Computed values

Calculations on an O atom (bonded to 1 In and 2 Ga at 1.85 to 2.21 Å) in a-InGaZnO₄ at a low density of 5.53 g/cm³ (melt-quench model no. 3, without defects) with r2SCAN (remark: such values missed their lab check; a learned potential made the glass) yield a quadrupole coupling C_Q of ¹⁷O of 4.27 MHz and a field-gradient asymmetry η of 0.39.